DFT results

Crystal	Space group	Case	Theory	Result
SrAuP	I$\bar{4}$m2	neutral interstitial oxygen (O$_{\mathrm{i}}$), 30-atom cell	DFT (r2SCAN)	greatest distance moved by any host atom 0.254 angstrom
FeBi2	I4/mcm	(101) surface, 10.9 Å film	HSE12	net spin moment 0.97 μB/atom
Mg$_{2}$ZnGa$_{9}$	P4/mmm	tin-for-gallium substitution (Sn$_{\mathrm{Ga}}$) (site 3 of 4), 1 in 18	MS-B86bl	density of electronic states g(E) within roughly 0.4 eV on either side of the Fermi level 0.345 states/eV per atom
PbSnPo$_{2}$	R$\bar{3}$m	(11$\bar{2}$0) surface plane, 6.9 Å film	PET-MAD-S 1.6 (machine-learned potential)	surface energy 0.42 J m-2